Formula & Space group & System & Theory & Remark & Result \\
\hline
MoSeS on PtSSe & - & - & HSE06 with r²SCAN's spin-orbit shift & - & calculated lower sheet's gap 2.11 eV; calculated upper sheet's gap 1.94 eV \\
ZnO(0001)A (P6$_3$mc)/YOF(0001) (R$\bar{3}$m) & - & - & r²SCAN+rVV10 with HSE06 band edges & - & valence offset (film less substrate) 0.824 eV; conduction offset (film less substrate) -3.31 eV \\
orthorhombic PtLaGe$_2$ & Immm, orthorhombic & - & r2SCAN & - & net magnetic moment 0.00 μB per atom \\
Ti$_3$Al(0001) (P6$_3$/mmc) on CaCd$_2$P$_2$(0001) (P$\bar{3}$m1) & - & - & r²SCAN+rVV10 with HSE06 band edges & this method failed a lab check: a barrier's change between two metals on one substrate & electron barrier 0.490 eV; hole barrier 1.13 eV \\
Zn4SeS3 & P-43m & partner: Ag(001), face: (1 0 0) & r2SCAN & - & work of adhesion to Ag(001) by r2SCAN 0.53 J/m²; wetting ratio with Ag(001) by r2SCAN 0.26 \\
Ti$_2$AlC(0001) (P6$_3$/mmc)/MgBr$_2$(0001) (P$\bar{3}$m1) interface & - & - & r²SCAN+rVV10 & this method failed a lab check: work of separation & work of separation 0.176 J/m² \\
2D heterostructure MoSeTe/ZrS$_2$ & - & - & r²SCAN+rVV10 & unreliable, as it has next to no gap & binding energy 16.2 meV/Å²; spacing 3.55 Å; interface dipole -0.464 eV \\
GeSb$_2$Te$_4$(0001) (R$\bar{3}$m)/CdSe(10$\bar{1}$0) (P6$_3$mc) interface & - & - & r²SCAN+rVV10 & - & work of separation 0.352 J/m²; shortest distance across 3.16 Å; interface dipole -0.689 eV \\
I4/mmm In(110) on P2/c GdTaO4(11-1) & - & - & r²SCAN+rVV10 with HSE06 band edges & this method failed a lab check: a barrier's change between two metals on one substrate; 4f levels left out & electron barrier 1.14 eV; hole barrier 4.46 eV \\
MnPtAl & P63/mmc & - & r2SCAN & - & density 10.30 g/cm³; energy above competing phases -14 meV/atom; cohesive energy 5.00 eV/atom; states at Fermi level 0.31 per eV per atom \\
Dy on AlP(110) & - & - & r2SCAN & - & interface energy -2.36 J/m² \\
WC(10$\bar{1}$0) (P$\bar{6}$m2) on SrZn$_2$P$_2$(10$\bar{1}$1) (P$\bar{3}$m1) & - & - & r²SCAN+rVV10 with HSE06 band edges & this method failed a lab check: a barrier's change between two metals on one substrate & electron barrier 1.33 eV; hole barrier 0.111 eV \\
Ti(0001) (P6$_3$/mmc)/InAs(111)A (F$\bar{4}$3m) interface & - & - & r²SCAN+rVV10 & this method failed a lab check: work of separation & work of separation 2.95 J/m² \\
amorphous Al0.9Tm0.1O1.5 on 4H-SiC & - & - & dielectric-dependent PBE0 & a learned potential made the glass; 4f levels left out & calculated insulator gap 6.97 eV \\
Ca$_3$Ti$_2$O$_7$(100) (Cmc2$_1$)/Sm$_2$O$_2$S(01$\bar{1}$1) (P$\bar{3}$m1) interface & - & - & r²SCAN+rVV10 & - & work of separation 1.12 J/m²; shortest distance across 2.22 Å; interface dipole -1.46 eV \\
In0.1875Al0.3125Ga0.5As/In0.75Ga0.25As0.1875P0.8125 on InP(001) & - & - & HSE06+SOC & - & electron barrier from the first layer into the second -0.179 eV; hole barrier from the first layer into the second 0.227 eV; calculated first layer's gap 1.14 eV; calculated second layer's gap 1.19 eV \\
CaO2(001) [I4/mmm] on a LiCoO2(0001) [R-3m] substrate & - & - & r²SCAN+rVV10 with HSE06 band edges & - & valence offset (film less substrate) -1.31 eV; conduction offset (film less substrate) -0.454 eV \\
MoSi$_2$(001) (I4/mmm)/Bi$_4$Si$_3$O$_{12}$(100) (I$\bar{4}$3d) interface & - & - & r²SCAN+rVV10 & this method failed a lab check: work of separation & work of separation 1.60 J/m² \\
CsO(011) (Immm)/CuInS$_2$(110) (I$\bar{4}$2d) interface & - & - & r²SCAN+rVV10 & - & work of separation 0.376 J/m²; shortest distance across 3.46 Å; interface dipole -3.01 eV \\
GaN/In$_{0.3125}$Al$_{0.25}$Ga$_{0.4375}$N grown on In$_{0.3125}$Al$_{0.25}$Ga$_{0.4375}$N(10$\bar{1}$0) & - & - & HSE06+SOC & - & electron barrier from the first layer into the second -0.353 eV; calculated first layer's gap 2.77 eV; calculated second layer's gap 2.58 eV \\
PaAs(100) (Fm$\bar{3}$m)/BaO(100) (Fm$\bar{3}$m) interface & - & - & r²SCAN+rVV10 & - & shortest distance across 2.21 Å; interface dipole 2.68 eV \\
CuGaTe$_2$(110) (I$\bar{4}$2d)/BaSnO$_3$(110) (Pm$\bar{3}$m) & - & - & r²SCAN+rVV10 with HSE06 band edges & - & valence offset (film less substrate) 2.95 eV; conduction offset (film less substrate) 1.56 eV \\
CuAl(001) (C2/m) on NaInS$_2$(10$\bar{1}$4) (R$\bar{3}$m) & - & - & r²SCAN+rVV10 with HSE06 band edges & this method failed a lab check: a barrier's change between two metals on one substrate & electron barrier 0.405 eV; hole barrier 2.40 eV \\
Ir2ZnSi & P4/mmm & - & r2SCAN & - & bulk modulus 237 GPa \\
Pb0.5Ba0.5SnO3/KNbO3 grown on Pb0.5Ba0.5SnO3(001) & - & - & a dielectric-dependent hybrid+SOC & this method failed a lab check: barrier for electrons & electron barrier from the first layer into the second -0.0445 eV \\
cubic BiBaO$_3$ & Pm$\bar{3}$m, cubic & - & r2SCAN & - & formation energy -1.97 eV per atom \\
ScNi$_2$(110) (Fd$\bar{3}$m)/AgCl(110) (Fm$\bar{3}$m) interface & - & - & r²SCAN+rVV10 & - & shortest distance across 2.47 Å; interface dipole -1.17 eV \\
Fm-3m K2O(110) on I-42d CuInSe2(101) & - & - & r²SCAN+rVV10 & - & work of separation 0.978 J/m²; shortest distance across 2.04 Å; interface dipole -2.65 eV \\
bilayer TaCo$_2$Te$_2$ & - & - & r²SCAN+rVV10 & this method failed a lab check: work of separation & work of separation 0.377 J/m² \\
Rh(111) on YVO4(100) (zircon structure) & - & - & r²SCAN+rVV10 with HSE06 band edges & - & electron barrier 0.713 eV \\
bilayer LuCl(OH)2 (group 62) & - & - & r²SCAN+rVV10 & this method failed a lab check: normal stiffness & normal stiffness 165 GPa/nm \\
Ca$_2$Ga$_2$O$_5$(010) (Ima2)/Nb$_2$O$_5$(100) (C2/c) & - & - & r²SCAN+rVV10 with HSE06 band edges & - & valence offset (film less substrate) 0.617 eV; conduction offset (film less substrate) 0.515 eV \\